Simulation summary

zinc-blende GaP (space group F-43m), substitutional Sn on the P site, charge 0, spin 1/2, about C1 symmetry by HSE => net spin on all the Ga atoms 0.33 electrons, net spin on all the P atoms 0.39 electrons, net spin on all the Sn atoms 0.28 electrons
β-Ga2O3 (space group C2/m), Li on Ga's site next to Zn on Ga's site, charge 0, spin 1/2, on the Ga site with 4 O at a mean 1.84 Å and the Ga site with 4 O at a mean 1.84 Å, about C1 symmetry by PBEsol on HSE06 geometries => net spin on all the Ga atoms -0.01 electrons, net spin on all the Li atoms 0.00 electrons, net spin on all the O atoms 1.01 electrons, net spin on all the Zn atoms 0.01 electrons